| Compound | Case | Method | Remark | Result |
|---|---|---|---|---|
| substitutional Ga on an Al site near the amorphous Al₂O₃/amorphous InGa₃Zn₂O₈ interface | 2.0 Å into the amorphous Al2O3 from interface 2, at a site bonded to 4 O | HSE06 | one site in one model; this method missed its lab check | isotropic O-17 hyperfine coupling of the atom with the most spin (charge state +1) -46.5 MHz |
| substitutional Al on an Hf site near the amorphous HfO₂/amorphous SiO₂ interface | 0.2 Å into the amorphous HfO2 from interface 2, at a site bonded to 7 O | HSE06 | one site in one model; this method missed its lab check | isotropic O-17 hyperfine coupling of the atom with the most spin (charge state 0) -63.2 MHz |